{"compound": "Mg2Ga2Ti2O9", "space_group": "P-3c1, trigonal", "system": "spin-unpolarized", "method": "HSE06", "computed bandgap [eV]": 4.76}
{"compound": "Mg2IrAg", "space_group": "P4/mmm", "method": "r2SCAN+rVV10", "computed bandgap [eV]": 0.00}
{"compound": "ZrP2O7", "space_group": "Pnnm, orthorhombic", "method": "HSE06", "computed bandgap [eV]": 6.08}
{"compound": "NaInS2", "space_group": "R-3m, rhombohedral", "method": "DD-RSH-CAM with spin-orbit coupling", "computed bandgap [eV]": 3.45, "experimental value": "band gap = 2.3 eV"}
{"compound": "chalcopyrite CuBSe2", "space_group": "I-42d", "method": "DD-r2SCANH with spin-orbit coupling", "computed bandgap [eV]": 2.36}
{"compound": "Li4Zr3S8", "space_group": "R-3m, rhombohedral", "method": "HSE06", "computed bandgap [eV]": 1.92}
{"compound": "AuSn11O24", "space_group": "P2/m, monoclinic", "method": "HSE06", "computed bandgap [eV]": 1.44}
{"compound": "NaAg23(PO4)8", "space_group": "I-4, tetragonal", "method": "r2SCANh", "computed bandgap [eV]": 1.54}
{"compound": "Ga10Sn2O19", "space_group": "Cmc2_1, orthorhombic", "method": "HSE06", "computed bandgap [eV]": 2.86}
{"compound": "Ag2MgGeTe4", "space_group": "I-4", "method": "QSGW", "computed bandgap [eV]": 1.60}
{"compound": "KCa(CO3)F", "space_group": "P-6m2, hexagonal", "method": "HSE06", "computed bandgap [eV]": 6.17}
{"compound": "Rb2AgNbS4", "space_group": "Fddd", "method": "an optimally tuned hybrid with spin-orbit coupling", "computed bandgap [eV]": 3.95}
{"compound": "La8Ir8O23(CO)", "space_group": "P1", "system": "no spin", "method": "r2SCAN", "computed bandgap [eV]": 1.08}
{"compound": "NaAg7Cd16Al8S32", "space_group": "I-42m", "method": "r2SCANh", "computed bandgap [eV]": 2.48}
{"compound": "cubic double perovskite Sr2AlTaO6", "method": "DD-r2SCANH with spin-orbit coupling", "computed bandgap [eV]": 6.23}
{"compound": "BiSc24In7S48", "space_group": "R3, rhombohedral", "method": "r2SCANh", "computed bandgap [eV]": 2.21}